formula; space group; system; functional; remark; result
LaCoC2; Amm2; -; PBEsol; -; "electronic DOS in a window of about ±0.2 eV centered on the Fermi energy 0.400 states/eV per atom; ⟨vF⟩ 1.985 10⁵ m/s"
TaRu2Ge; I4/mmm; (100) surface, 10.3 Å film; r2SCAN; -; surface energy 2.42 J m⁻²
BaS₃(010); Aea2, No. 41; film thickness 8.6 Å; PBEsol; -; CBM depth below vacuum 3.30 eV
Sr₂Bi₂O₂S₃(010); C2/m, No. 12; film thickness 5.9 Å; HISS; doubtful; ionization potential 3.99 eV
ZrNb₅N₆; P6̄m2, No. 187; neutral V_N (site 3 of 3), 48-atom supercell, referenced to the pure elements; r2SCAN+SOC; doubtful: it includes the strain energy of another functional's geometry; formation enthalpy 3.33 eV
MgZrPd₂(110); Fm3̄m, No. 225; film thickness 9.2 Å; r2SCAN; -; "mean nearest-neighbor separation 2.721 Å; film thickness t from the outermost nuclear positions 7.117 Å; minimum distance between any two atoms 2.682 Å"
MoRh₃Zn₂(110); P4/mmm, No. 123; film thickness 8.0 Å; BEEF-vdW; doubtful: it includes the strain energy of another functional's geometry; surface energy 1.88 J m⁻²
HfTa5W6; Immm; (001) surface, 20.5 Å film; LDA; -; electron work function 4.73 eV